Crystal & Case & Theory & Average length of the bonds undergoing the stretching vibration [Å] \\
\hline
α-cristobalite SiO$_2$(101) with a single-silanol density of 4.9 nm⁻² & band of the Si-O stretch of OH bonded to Si (mixed with the bend of OH bonded to Si; motion of the slab's own bonds; the higher in wavenumber of 2 such; one mode per cell) at the reacting site before the step Zr-O-H* + Hf(NMe2)4 → Zr-O-Hf(NMe2)3* + HNMe2 (earlier: ZrCl4 binds at O-H and loses Cl as HCl, then H2O replaces the grafted group's Cl with OH, releasing HCl (three times)), 1.6 nm² cell & DFT-PBEsol & 1.621 \\